First-principles data

Crystal & Case & Method & Remark & F binding energy, positive when bound, referenced to 2 separate F_i 6.0 Å into a-HfO2, E_F at the CBM of a-HfO2 [eV] \\
\hline
O vacancy with 2 F added, near the interface between amorphous HfO2 and the amorphous SiO2 beneath it (model 2) & 1.0 Å into the amorphous HfO2 from interface 1 & r2SCAN meta-GGA & one site in one model; not checked against measurements & -0.14 \\